Simulation summary

We ran r²SCAN on rhombohedral NaTiFeBiO6 (space group R3) and found that its cell volume per atom is 11.4 Å3/atom.
We ran r²SCAN on cubic Nb6VPt (space group Pm-3) and found that its cell volume per atom is 17.3 Å3/atom.